{"compound": "Mo0.25W0.75Te2 on HfS2", "method": "r2SCAN+rVV10 with HSE06 band edges", "remark": "unreliable, as it has next to no gap", "electron barrier from the lower sheet into the upper [eV]": 1.150}
{"compound": "interface of ErAs(001) on GaAs(001), ending in As", "method": "DFT-HSE06", "remark": "an idealized interface; the same calculation in r2SCAN failed its lab check on Si and Ge", "electron barrier [eV]": 1.33, "hole barrier [eV]": 0.02}
{"compound": "monolayer SnSe2 stacked on monolayer HfS3", "method": "r2SCAN+rVV10 with HSE06 band edges", "remark": "this method failed a lab check: barrier for holes", "hole barrier from the lower sheet into the upper [eV]": -0.106}
{"compound": "interface of InP with Cd0.3125Mg0.6875S0.125Se0.875 (substrate: InP(110))", "method": "HSE06 + SOC", "hole barrier from the first layer into the second [eV]": 1.024, "calculated first layer's gap [eV]": 1.384, "calculated second layer's gap [eV]": 2.750}
{"compound": "HfSi2 (101) covered by Pt (111)", "method": "r2SCAN+rVV10", "remark": "this method failed its lab check", "work of separation [J/m²]": 4.47, "work of adhesion (at most twice the metal's surface energy) [J/m²]": 4.20, "contact angle [degrees]": 0}
{"compound": "AlN0.27O1.09/GaAs stack", "method": "dielectric-dependent PBE0", "remark": "a learned potential made the glass; this method failed its lab check", "calculated insulator gap [eV]": 5.925}
{"compound": "interface of β-Ga0.75Al1.25O3 with β-Ga1.75Al0.25O3 (substrate: β-Ga1.75Al0.25O3(−201))", "method": "a dielectric-dependent hybrid + SOC", "remark": "this method failed a lab check: barrier for holes", "hole barrier from the first layer into the second [eV]": -0.262}
{"compound": "amorphous Ti0.6Ga0.4O1.31N0.33 on GaN", "method": "dielectric-dependent PBE0", "remark": "a learned potential made the glass", "calculated insulator gap [eV]": 4.045}
{"compound": "H-terminated diamond (100)–MgAg interface", "method": "DFT-r2SCAN", "interface energy [J/m²]": 1.07}
{"compound": "film of W3Al on HfO2", "method": "DFT-r2SCAN", "remark": "a learned potential made the glass", "work function of the parted electrode [eV]": 4.222, "unrelaxed work of separation [J/m²]": 2.461}
{"compound": "GaSb/In0.6875Ga0.3125As0.6875Sb0.3125 on InAs(001)", "method": "HSE06 + SOC", "electron barrier from the first layer into the second [eV]": -0.750, "hole barrier from the first layer into the second [eV]": 0.320, "calculated first layer's gap [eV]": 0.610, "calculated second layer's gap [eV]": 0.180}
{"compound": "Sr3Ti2O7 (001) (I4/mmm) with a TiH2 (101) (I4/mmm) overlayer", "method": "r2SCAN+rVV10", "shortest distance across [Å]": 1.90, "interface dipole [eV]": 2.53}
{"compound": "GaN (0001)–ScP interface", "method": "r2SCAN with HSE06 band edges", "remark": "this method failed its lab check", "electron barrier [eV]": 1.57, "hole barrier [eV]": 1.59}
{"compound": "Pr2O2Se (01-11) (P-3m1) with a PbTiO3 (100) (P4mm) overlayer", "method": "r2SCAN+rVV10", "work of separation [J/m²]": 1.51, "shortest distance across [Å]": 1.96, "interface dipole [eV]": 0.31}
{"compound": "tetragonal zirconia-type HfO2 (001) covered by Al (111)", "method": "r2SCAN+rVV10", "remark": "this method failed its lab check", "work of separation [J/m²]": 1.29, "work of adhesion (at most twice the metal's surface energy) [J/m²]": 1.29, "contact angle [degrees]": 76}
{"compound": "B substituting for Si at the NiSi(100)/Si(111) interface", "system": "2D concentration of 0.65×10¹⁴ atoms per cm²", "method": "DFT-r2SCAN", "remark": "a nearly equal site gives another shift; an idealized interface; this method failed its lab check", "shift of the electron barrier (doped less clean) [eV]": 0.18}